DFT results

When a Zr atom (bonded to 7 O at 2.03 to 2.60 Å; 2.4 Å from the defect's centre; 3.9 Å into the amorphous ZrO2 from the interface) at an O vacancy (charge 0; 4.1 Å into the amorphous ZrO2 from the interface) in a stack of a-ZrO2/a-Al2O3 stack is calculated with r2SCAN ΔSCF on HSE06 geometries (remark: atoms' shifts narrowly missed their lab check; one small model of the interface; includes a wider rearrangement of the stack), the EB(Zr 3d, with defect) − EB(Zr 3d, same atom without defect) is -1.38 eV.